RbTl₂VS₄ in I4̄2m, no. 121
functional: GGA-PBE
calculated band gap: 1.97 eV

Cs6AuSbPo in Imm2
functional: r2SCAN+rVV10
heat of formation: -0.64 eV/atom

Li₂HfF₆ in P3̄1m, no. 162
functional: r²SCAN
magnetic moment: 0.00 μ_B/atom

BaMo₃O₃N₂ in Pmna, no. 53
functional: r²SCAN
magnetic moment: 0.00 μ_B/atom

LuRu in Pm3̄m, no. 221
functional: r²SCAN
heat of formation: -0.45 eV/atom

K2TlSb in P63/mmc
functional: r²SCAN
heat of formation: -0.37 eV/atom

RhPdAs in Pnma, no. 62, compare: mixture
functional: RPBE against the same mixture
RPBE reaction energy for formation from the competing phases: -32 meV atom⁻¹

Cs₂AgGaBr₆ in P2₁/m, no. 11
functional: r2SCAN+rVV10
density: 4.28 g/cm³
ΔE vs. competing phases: 58 meV atom⁻¹
crystal binding energy relative to isolated atoms: 2.96 eV/atom